DFT results

- F8Ge2Hf [P-1]: r2SCAN+rVV10 ΔH_f -3.01 eV per atom
- Ca17CuMo5O36Re [P1], ISPIN = 1: r²SCAN density 4.00 g/cm^3, cohesive energy E_c 5.76 eV per atom
- Be3Al4O9 [P-1]: r²SCAN magnetic moment 0.00 μB per atom
- Zn2NCl [Pna21]: r²SCAN density 4.44 g/cm^3, formation energy ΔE_cp relative to the most competing phases -109 meV/atom, cohesive energy E_c 2.90 eV per atom
- C31Si33(010) [Pm]: r²SCAN surface energy 2.49 J/m²
- LiCa2ZnN [P4/mmm], (110) surface: r²SCAN surface energy 0.47 J/m²
- CrCuMn2O6 [C2/m]: r2SCAN+U density 4.33 g/cm^3, formation energy ΔE_cp relative to the most competing phases 72 meV/atom
- Ge3Sc4Ta [I4/mcm]: GGA-PBEsol density 6.52 g/cm^3, formation energy ΔE_cp relative to the most competing phases 23 meV/atom, Fermi-level density of states 0.76 per eV per atom
- La4Mo3O12 [P-1]: r2SCAN+U theoretical smallest valence-to-conduction band separation at the same k-point 1.27 eV
- Ba5SrFe4O12 [Cmmm]: r2SCAN+U magnetic moment 0.00 μB per atom
- Mg2MoN4W [P-6m2], H interstitial defect: r²SCAN (remark: may include the filling of a band) single-atom hydrogen binding energy in the host -2.88 eV
- As2Li3O9Sb [P-3]: G0W0@r2SCAN theoretical E_g^QP (G₀W₀) 6.18 eV
- As8Cu4Ga11InS8 [P-4m2]: HSE06 with spin-orbit coupling HSE06 direct–fundamental gap difference including SOC 0.00 eV, HSE06 band gap reduction due to spin-orbit coupling 0.05 eV
- Cu2Ni9Ru [P-3m1]: r²SCAN magnetic moment 0.60 μB per atom
- MgZnF4 [Cmcm], (201) surface: r²SCAN surface energy 0.41 J/m²
- AlLaLi2O4 [I-42m]: HSE06 theoretical bandgap energy 6.62 eV